Computed values

r²SCAN predicts that Nb3Mn3Ge2Si (P-62m) (remark: metallic, and in good metals electrons carry most of the heat) has a K/G of 1.57, a longitudinal speed of sound of 6.24 km/s, a transverse wave speed c$_T$ of 3.66 km/s, a mean sound speed of 4.05 km/s, a Debye temperature θ$_D$ of 489 K and an amorphous limit of the lattice thermal conductivity of 1.2 W/mK. r²SCAN gives Ti2PdSi2 (P4/mbm) (remark: metallic, and in good metals electrons carry most of the heat) a K/G of 1.63, a longitudinal speed of sound of 7.22 km/s, a transverse wave speed c$_T$ of 4.19 km/s, a mean sound speed of 4.65 km/s, a Debye temperature θ$_D$ of 565 K and an amorphous limit of the lattice thermal conductivity of 1.4 W/mK. r2SCAN+rVV10 predicts that monoclinic Ti$_2$TeSe$_6$ (No. 12) has a K/G of 1.84, a longitudinal speed of sound of 3.32 km/s, a transverse wave speed c$_T$ of 1.86 km/s, a mean sound speed of 2.07 km/s, a Debye temperature θ$_D$ of 212 K and an amorphous limit of the lattice thermal conductivity of 0.46 W/mK. r²SCAN gives Mg3Zn2Ga4 (C2/m) (remark: metallic, and in good metals electrons carry most of the heat) a K/G of 2.53, a longitudinal speed of sound of 4.36 km/s, a transverse wave speed c$_T$ of 2.22 km/s, a mean sound speed of 2.49 km/s, a Debye temperature θ$_D$ of 283 K and an amorphous limit of the lattice thermal conductivity of 0.72 W/mK. r²SCAN gives trigonal Mn$_4$FeGe$_3$ (No. 162) (remark: metallic, and in good metals electrons carry most of the heat) a K/G of 1.81, a longitudinal speed of sound of 5.05 km/s, a transverse wave speed c$_T$ of 2.85 km/s, a mean sound speed of 3.17 km/s, a Debye temperature θ$_D$ of 392 K and an amorphous limit of the lattice thermal conductivity of 1.0 W/mK. r²SCAN gives orthorhombic Ni$_3$Zn$_2$Al$_8$ (No. 65) (remark: metallic, and in good metals electrons carry most of the heat) a K/G of 1.67, a longitudinal speed of sound of 6.65 km/s, a transverse wave speed c$_T$ of 3.84 km/s, a mean sound speed of 4.26 km/s, a Debye temperature θ$_D$ of 516 K and an amorphous limit of the lattice thermal conductivity of 1.3 W/mK. r²SCAN predicts that Ca2Ni7GaP3 (I-4m2) (remark: metallic, and in good metals electrons carry most of the heat) has a K/G of 2.38, a longitudinal speed of sound of 6.02 km/s, a transverse wave speed c$_T$ of 3.12 km/s, a mean sound speed of 3.49 km/s, a Debye temperature θ$_D$ of 434 K and an amorphous limit of the lattice thermal conductivity of 1.2 W/mK. r²SCAN gives monoclinic SrAg$_2$SiF$_8$ (No. 10) a K/G of 3.27, a longitudinal speed of sound of 3.83 km/s, a transverse wave speed c$_T$ of 1.79 km/s, a mean sound speed of 2.01 km/s, a Debye temperature θ$_D$ of 247 K and an amorphous limit of the lattice thermal conductivity of 0.70 W/mK. r²SCAN predicts that orthorhombic SrLaPt$_2$ (No. 38) (remark: metallic, and in good metals electrons carry most of the heat) has a K/G of 2.67, a longitudinal speed of sound of 3.21 km/s, a transverse wave speed c$_T$ of 1.60 km/s, a mean sound speed of 1.80 km/s, a Debye temperature θ$_D$ of 182 K and an amorphous limit of the lattice thermal conductivity of 0.41 W/mK. r²SCAN predicts that orthorhombic calcium chromate (No. 63) has a K/G of 2.29, a longitudinal speed of sound of 5.60 km/s, a transverse wave speed c$_T$ of 2.94 km/s, a mean sound speed of 3.29 km/s, a Debye temperature θ$_D$ of 410 K and an amorphous limit of the lattice thermal conductivity of 1.1 W/mK. r²SCAN predicts that rhombohedral Cr$_2$GeN (No. 166) (remark: metallic, and in good metals electrons carry most of the heat) has a K/G of 1.83, a longitudinal speed of sound of 5.96 km/s, a transverse wave speed c$_T$ of 3.35 km/s, a mean sound speed of 3.73 km/s, a Debye temperature θ$_D$ of 486 K and an amorphous limit of the lattice thermal conductivity of 1.3 W/mK. r²SCAN predicts that CuBe2GaSe4 (I-42m) has a K/G of 1.78, a longitudinal speed of sound of 5.14 km/s, a transverse wave speed c$_T$ of 2.91 km/s, a mean sound speed of 3.23 km/s, a Debye temperature θ$_D$ of 358 K and an amorphous limit of the lattice thermal conductivity of 0.84 W/mK.